Simulation summary

Calculations on rhombohedral Y₂ScAlO₆ (#148) (-0.8% uniaxial strain along [0001]) with GGA-PBEsol yield a mean ε_trans of 0.106 %.
With r²SCAN, we obtain for AlB2-type molybdenum diboride (-1% uniaxial strain along [1-100]) a mean ε_trans of 0.287 %.
Calculations on rhombohedral FeCo₅Pd (#160) (-0.8% uniaxial strain along [11-20]) with GGA-PBEsol yield a mean ε_trans of 0.240 %.
Calculations on hexagonal UReB₃ (#194) (+0.8% uniaxial strain along [11-20]) with r²SCAN yield a mean ε_trans of -0.153 %.